Ti_Hf in the TiN(001)/m-HfO₂(010)/TiN(001) stack, in m-HfO₂, 10.6 Å from the outermost atomic plane of the electrode at interface 1, coordinated by 7 O, 9.4×10¹³ cm⁻² by LAK (remark: one site in one model) -> charge state at the electrode's Fermi level -1 e, number of Bader electrons that the electrode gains from the defect -0.45, Bader charge of the Ti atom 2.09 e
O vacancy (V_O) in an MIM stack of monoclinic ZrO₂(010) with TiN(001) electrodes, 5.5 more O atoms/nm², in m-ZrO₂, 9.7 Å from the outermost atomic plane of the electrode at interface 2, coordinated by 4 Zr, 9.2×10¹³ cm⁻² by DFT-HSE06 (remark: one site in one model; another charge is nearly as low) -> charge state at the electrode's Fermi level 1 e, number of Bader electrons that the electrode gains from the defect 0.38, shortest distance across the vacancy, Zr-Zr 3.57 Å